First-principles data

## bare Ge(100), with buckled dimers (p(2×2)), surface Ge atom (bonded to 3 Ge, and to O of the adsorbate; 0.7 Å below the adsorbate-free surface's top heavy atom) beside intact adsorbed CF3COOH, coverage 0.78 per nm²
r2SCAN on r2SCAN+rVV10 geometries results
Ge Bader charge (ground state): 0.48 e
Bader charge of Ge with the core hole (hole charge included): 0.27 e